Simulation summary

When Pd2Tl3 in P-3m1, no. 164 is calculated with HSE03, the lowest optical phonon at the zone centre (negative if imaginary) is 58.63 cm⁻¹. We ran DFT-r2SCAN on Si in P21/m and found that its lattice constant a is 6.133 Å, its lattice constant b is 3.846 Å, its lattice constant c is 9.088 Å, its density is 2.252 g/cm³, its mean distance to the nearest neighbour is 2.334 Å and its β of the conventional cell is 105.0 °. In experiments on Si (cubic, Fd-3m), the density is 2300 kg/m³.